| crystal | case | theory | remark | distance from Gd to N (the 3 nearest N) [Å] | stretching force constant between Gd and N (the 3 nearest N) [eV/Å²] | distance from Gd to N (the 4th nearest N) [Å] | stretching force constant between Gd and N (the 4th nearest N) [eV/Å²] |
|---|---|---|---|---|---|---|---|
| hexagonal GaN | Gd dopant on a Ga site (Gd_Ga), neutral charge state | PBEsol | from a small supercell, whose images affect the defect strongly | 2.18 | 11.7 | 2.21 | 10.1 |
| wurtzite AlN | Gd dopant on an Al site (Gd_Al), neutral charge state | PBEsol | - | 2.16 | 12.7 | 2.22 | 9.5 |